DFT results

r²SCAN gives the (100) surface of SmCu2Sn2 (P4/nmm) (ending in SmCu2Sn2 over SmCu2Sn2) a perpendicular relaxation of the outermost samarium atoms away from the slab's central plane of -0.28 Å, a perpendicular relaxation of the outermost copper atoms away from the slab's central plane of -0.11 Å and a perpendicular relaxation of the outermost tin atoms away from the slab's central plane of 0.24 Å. r²SCAN predicts that the (110) surface plane of C15 ZrCo₂ (#227) (top layer a half layer of Co, then ZrCo) has a perpendicular relaxation of the outermost cobalt atoms away from the slab's central plane of -0.21 Å. r2SCAN+rVV10 predicts that the (010) surface plane of InGaBr₄ (#13) (top layer In, then 2 Br and 4 Br) has a perpendicular relaxation of the outermost indium atoms away from the slab's central plane of -0.41 Å. r²SCAN gives the (10-1) surface of Nb2NiP (P21/m) (ending in Ni over Nb) a perpendicular relaxation of the outermost nickel atoms away from the slab's central plane of -0.05 Å. r2SCAN+rVV10 gives the (001) surface of C20H12Cd3N14S6 (P-1) (ending in S (out of NS) over 2 H (out of H2N), C, 2 C, N (out of H2N), CN, H, N (out of NS) and Cd) a perpendicular relaxation of the outermost sulfur atoms away from the slab's central plane of -2.58 Å. r²SCAN predicts that the (101) surface plane of merwinite (Ca₃MgSi₂O₈) (top layer Ca, then Ca₂O₂) has a perpendicular relaxation of the outermost calcium atoms away from the slab's central plane of -0.11 Å. r²SCAN predicts that the (100) surface plane of AgPtAsS₂ (#36) (top layer AgPtAsS₂, then AgPtAsS₂) has a perpendicular relaxation of the outermost silver atoms away from the slab's central plane of -0.42 Å, a perpendicular relaxation of the outermost platinum atoms away from the slab's central plane of -0.46 Å and a perpendicular relaxation of the outermost arsenic atoms away from the slab's central plane of 0.05 Å. r2SCAN+rVV10 predicts that the (0001) surface plane of MgAl₂Se₄ (#166) (top layer Se, then Al) has a perpendicular relaxation of the outermost selenium atoms away from the slab's central plane of 0.00 Å. r²SCAN predicts that the (121) surface plane of Ni₄Pt (#87) (top layer Ni₄Pt, then Ni₄Pt) has a perpendicular relaxation of the outermost nickel atoms away from the slab's central plane of -0.03 Å and a perpendicular relaxation of the outermost platinum atoms away from the slab's central plane of 0.01 Å. r²SCAN predicts that the (0001) surface plane of Ni₂In₃ (#164) (top layer In, then Ni) has a perpendicular relaxation of the outermost indium atoms away from the slab's central plane of 0.00 Å. r²SCAN predicts that the (01-1) surface of AgPdF6 (P-1) (ending in F over F and F) has a perpendicular relaxation of the outermost fluorine atoms away from the slab's central plane of 0.10 Å. r²SCAN gives the (10-10) surface of Ca9Ge3N2 (P-3m1) (ending in half a plane of CaGe over 2 Ca) a perpendicular relaxation of the outermost calcium atoms away from the slab's central plane of -0.30 Å and a perpendicular relaxation of the outermost germanium atoms away from the slab's central plane of -0.37 Å. r²SCAN gives the (001) surface of CeRu2B2 (Fddd) (ending in Ru over CeB2) a perpendicular relaxation of the outermost ruthenium atoms away from the slab's central plane of -0.39 Å. r²SCAN gives the (10-10) surface plane of TlScMo₂O₈ (#164) (top layer O (out of MoO₂), then MoO (out of MoO₂) and 2 O) a perpendicular relaxation of the outermost oxygen atoms away from the slab's central plane of -0.12 Å. r²SCAN gives the (110) surface plane of TmAu₂ (#139) (top layer TmAu₂, then TmAu₂) a perpendicular relaxation of the outermost thulium atoms away from the slab's central plane of 0.00 Å and a perpendicular relaxation of the outermost gold atoms away from the slab's central plane of -0.05 Å. r2SCAN+rVV10 gives the (110) surface plane of Sr₂Au₂Bi (#65) (top layer Sr, then Au) a perpendicular relaxation of the outermost strontium atoms away from the slab's central plane of -0.32 Å. r2SCAN+rVV10 predicts that the (001) surface plane of Sc₄AsTe₄ (#12) (top layer Te, then Sc and Te) has a perpendicular relaxation of the outermost tellurium atoms away from the slab's central plane of 0.04 Å. r²SCAN predicts that the (11-20) surface of La3CuSnS7 (P63) (ending in La over La and 2 S) has a perpendicular relaxation of the outermost lanthanum atoms away from the slab's central plane of -0.28 Å. r²SCAN predicts that the (100) surface plane of BaIrIn₄ (#51) (top layer a half layer of In, then In and BaIrIn) has a perpendicular relaxation of the outermost indium atoms away from the slab's central plane of -0.01 Å. r²SCAN gives the (001) surface plane of Pd(SeO₃)₂ (#14) (top layer a half layer of O, then a half layer of O and Se) a perpendicular relaxation of the outermost oxygen atoms away from the slab's central plane of -0.22 Å. r²SCAN gives the (001) surface plane of TlCu₂S₂ (#139) (top layer a half layer of Tl, then S) a perpendicular relaxation of the outermost thallium atoms away from the slab's central plane of -0.46 Å. r²SCAN gives the (001) surface plane of tetragonal CdP₂ (top layer Cd, then P) a perpendicular relaxation of the outermost cadmium atoms away from the slab's central plane of -0.41 Å. r²SCAN predicts that the (11-20) surface plane of In₆WO₁₂ (#148) (top layer In, then O, O, In and O) has a perpendicular relaxation of the outermost indium atoms away from the slab's central plane of -0.53 Å. r²SCAN predicts that the (101) surface of Na2ZnS2 (Ibam) (ending in Na over S) has a perpendicular relaxation of the outermost sodium atoms away from the slab's central plane of -0.27 Å. r²SCAN predicts that the (210) surface of AgNbO3 (Pm-3m) (ending in half a plane of AgO over NbO2) has a perpendicular relaxation of the outermost oxygen atoms away from the slab's central plane of -0.26 Å and a perpendicular relaxation of the outermost silver atoms away from the slab's central plane of -0.15 Å. r2SCAN+rVV10 predicts that the (010) surface of Ba8IrO2 (C2/m) (ending in 2 Ba over Ba4IrO2) has a perpendicular relaxation of the outermost barium atoms away from the slab's central plane of 0.08 Å. r²SCAN gives the (20-1) surface plane of Sr₂Sb₂O₂S₃ (#12) (top layer S, then Sb) a perpendicular relaxation of the outermost sulfur atoms away from the slab's central plane of -0.08 Å. r²SCAN predicts that the (010) surface plane of Y₅Pd₂In₄ (#55) (top layer a half layer of Y, then In and Y) has a perpendicular relaxation of the outermost yttrium atoms away from the slab's central plane of -0.29 Å. r²SCAN gives the (110) surface plane of UCr₂Al₂₀ (#227) (top layer a half layer of CrAl, then 2 Al) a perpendicular relaxation of the outermost chromium atoms away from the slab's central plane of 0.01 Å and a perpendicular relaxation of the outermost aluminum atoms away from the slab's central plane of -0.32 Å. r2SCAN+rVV10 gives the (01-1) surface plane of C₂H₁₆N₄O₁₈P₂U₂ (#2) (top layer O, then OHN) a perpendicular relaxation of the outermost oxygen atoms away from the slab's central plane of -0.25 Å. r2SCAN+rVV10 predicts that the (0001) surface plane of CrGeTe₃ (#148) (top layer 3 Te, then Ge) has a perpendicular relaxation of the outermost tellurium atoms away from the slab's central plane of 0.02 Å. r²SCAN gives the (111) surface of ZrZn (Pm-3m) (ending in half a plane of Zn over Zr) a perpendicular relaxation of the outermost zinc atoms away from the slab's central plane of -0.23 Å.